Simulation summary

| Compound | Space group | System | Method | Remark | Result | experiment |
|---|---|---|---|---|---|---|
| CsCl-type CsI | - | external pressure of 2 GPa | DFT-PBEsol | - | computed smallest direct gap 4.005 eV | CsI (Pm-3m) at ambient pressure: band gap = 6.2 eV |
| Al5 In1 P6 | #8 | -1% uniaxial deformation along [010] | DFT-PBE | doubtful | mean electron mass 0.35 m_e | - |
| Fe1 Ru1 | #123 | -1% uniaxial deformation along [100] | DFT-PBE | doubtful | volume 12.1 Å³/atom | - |
| NbTiSiGe | Pmmm | at 2.5 GPa | PET-MAD-S 1.6 (machine-learned potential) | - | volume 15.5 Å³/atom | - |
| Nb3TaCo12 | P4/mmm | - | PET-OMat-S (machine-learned potential) | - | shear modulus (Hill average) 111.5 GPa; Young's modulus (Hill average) 283.3 GPa; elastic constant C11 299.1 GPa; elastic constant C12 158.8 GPa; elastic constant C13 159.4 GPa; elastic constant C33 299.3 GPa | - |
| SnGeO4 | Cmmm | at 7.5 GPa | DFT-PBEsol | - | volume 10.4 Å³/atom | - |
| CdZn3S3Se | Pm | +0.5% biaxial strain in the (001) plane | DFT-PBEsol | - | lowest optical phonon at the zone centre (negative if imaginary) 44.33 cm⁻¹; mean electronic relative permittivity 6.399; long-wavelength refractive index (mean over directions) 2.530 | - |
| In2 N4 Sc1 Y1 | #69 | +3% uniaxial deformation along [010] | vdW-DF | - | hole mass (harmonic mean over directions) 0.506 m_e; energy relative to the unstrained cell 5.966 meV/atom; uniaxial stress, positive in tension 4.484 GPa | - |
| spinel CdGa2O4 | - | - | DFT (LDA) | doubtful: it includes the strain energy of another functional's geometry | energy of formation -1.88 eV/atom | formation enthalpy = -2.008 eV/atom (298 K) |
| Co2 Ni1 | #140 | - | DFT (LDA) | - | density of states within about 0.2 eV of the Fermi level 1.241 states/eV per atom; spin polarisation near the Fermi level -74.28 %; largest spin moment on one atom 1.670 μB | - |
| Co3 Mo1 Nb3 Ru5 | #25 | +2% uniaxial deformation along [001] | DFT (LDA) | - | volume 13.5 Å³/atom | - |
| Hf1 N3 Nb1 Ti1 | #156 | - | PET-OMat-S (machine-learned potential) | - | shear modulus (Hill average) 126.7 GPa; Young's modulus (Hill average) 327.6 GPa; elastic constant C11 413.6 GPa; elastic constant C12 158.2 GPa; elastic constant C13 212.5 GPa; elastic constant C33 385.3 GPa | - |